DFT results

* ZrSiC2 (P63mc): PBEsol hole mass (harmonic mean over directions) 0.742 m_e